Calculated properties

S hopping along Si¹⁺-O-Si³⁺ at a Si(001)/SiO2 interface, model B (across 31: Si-O-Si 167°) at +6.0% strain was studied in PET-MAD (a learned potential), where its energy change in the hop equals 0.358 eV and its migration barrier equals 2.22 eV.

O hopping along Si²⁺-O-Si³⁺ at a Si(111)/SiO2 interface, model A (across 12: Si-O-Si 135°) was studied in HSE06 (CP2K, on a learned potential's structure), where its energy change in the hop equals -0.00175 eV and its migration barrier equals 1.11 eV.

the silicon atom jump along the Si⁺–Si⁺–O linkage at the SiO2/Si(111) interface (model A, entry no. 16, Si–Si distance of 2.30 Å, Si–O–Si bond angle of 135°) was studied in PET-MAD (a learned potential), where its energy change in the hop equals -1.95 eV and its migration barrier equals 0.165 eV.

Within r²SCAN (CP2K, on a learned potential's structure), boron diffusing via Si⁰–Si³⁺–O at the +1.0%-strained SiO2/Si(110) interface with net charge +1 (model A, entry 1: Si–Si bond length 2.33 Å, Si–O–Si bond angle 125°) is found to have an energy change in the hop of -0.978 eV and a migration barrier of 0.88 eV.

Within PET-MAD (a learned potential), the C jump along the O-Si⁴⁺-O unit at site 30, with Si-O-Si angles of 161° and 154°, in model A of the Si(001)/SiO2 interface strained by +1.5% is found to have an energy change in the hop of -0.396 eV and a migration barrier of 1.65 eV.